DFT results

formula	space group	system	functional	result
LiPoO2Br	P21/m	(001) surface, 14.3 Å film	HISS	E_vac − E_CBM 3.68 eV
CoNi2Sb	P4/mmm	Sn substituting for Sb, 25% Sn	r²SCAN	cell length a 3.651 Å; lattice parameter c 3.727 Å; mean distance between the dopant and its 12 nearest neighbours 2.604 Å; relative change in volume per atom 0.051 %